DFT results

Rh2V3Ta3 (#155); DFT (r2SCAN); absorption cross section per unit volume of a small sphere in water from 400 to 700 nm 11 μm²/μm³; absorption cross section per unit volume of a small sphere in water from 700 to 1350 nm 2.7 μm²/μm³